Calculated properties

Si (110)–NbSn$_2$ interface by r²SCAN => interface energy 0.91 J/m²
Pm$\bar{3}$m RuAl (100) on Fm$\bar{3}$m GeTe (100) by r²SCAN+rVV10 (remark: this method failed a lab check: work of separation) => work of separation 3.93 J/m²